Calculated properties

fcc Ir in Fm-3m, (111) surface, 6.7 Å film; PBE; surface energy σ 2.28 J/m2
B1 SnC, (001) face, 4.7 Å thick film; PET-OMat-S (machine-learned potential); surface energy σ 0.64 J/m2